DFT results

[HSE] Sr2FeRuO6 (space group Fm-3m): maximum atom-resolved spin moment = 4.138 μB
[N12-SX] CuAgAlFeS4 (space group I-4), 1/1 superlattice (remark: not the ground state): maximum atom-resolved spin moment = 3.637 μB
[PBEsol+SOC] KErO2 (space group R-3m): maximum atom-resolved spin moment = 2.711 μB, maximum on-site orbital magnetic moment (absolute value) = 3.062 μB
[r²SCAN] Mn2CoAl (space group F-43m): maximum atom-resolved spin moment = 3.620 μB